DFT results

A (10-10) slab of yttrium manganese arsenide Y6MnAs2 (space group P-62m) (20.2-Å-thick slab) was studied in PBEsol+DMFT, where its theoretical band gap equals 0.0 eV.
In4Bi2SeS (space group F222) was studied in HSE06 hybrid DFT, where its theoretical band gap equals 0.0 eV.
The (11-20) surface of AgAl6 (space group R-3m) (5.7 Å film) was studied in r2SCAN+D3(BJ)-ATM, where its theoretical band gap equals 0.0 eV.
Experimentally, bulk MoC0.5 (alloy, β, hexagonal, P63/mmc) has a band gap of 0 eV (a metal, no gap). Within HISS+SOC, a (010)-oriented dimolybdenum carbide surface (space group Pnnm) (5.2-Å-thick slab) is found to have a theoretical band gap of 0.0 eV.
As measured, bulk Ir (fcc, Fm-3m) has a band gap of 0 eV (a metal, no gap). Within HSE06 hybrid DFT, the (0001) surface of Ir (space group P63/mmc) (6.6 Å film) is found to have a theoretical band gap of 0.0 eV.
Within GGA-PBEsol, a (100)-oriented In3Ga2As2Sb3 surface (space group I-4m2) (6.6-Å-thick slab) is found to have a theoretical band gap of 0.0 eV.
Measurements on bulk Ag2SnTe3 (phase not stated) find a band gap of 0.08 eV (thermal gap, transport). A (100) slab of silver tin telluride Ag2SnTe3 (space group Cmc21) (20.2-Å-thick slab) was studied in HSE06 hybrid DFT, where its theoretical band gap equals 1.0 eV.
the rhodium silicide Rh2Si (space group Pnma) was studied in r2SCAN+rVV10, where its theoretical band gap equals 0.0 eV.